First-principles data

Crystal & Space group & Case & Functional & Result \\
\hline
Ti$_{1.5}$Zr$_{1.5}$Si & P4$_{2}$/n & disordered solid solution & r²SCAN & mean magnitude of m$_{s}$(Ti) inside atomic spheres 0.41 μ_B; mean magnitude of m$_{s}$(Zr) inside atomic spheres 0.08 μ_B \\
GdGa$_{0.75}$Sc$_{0.25}$O$_{3}$ & Pnma & disordered solid solution & r²SCAN & mean magnitude of m$_{s}$(Gd) inside atomic spheres 6.86 μ_B \\